First-principles data

compound & theory & formation enthalpy [eV/atom] \\
\hline
Cu3Au-type PdCu$_{3}$ & LDA & -0.09 \\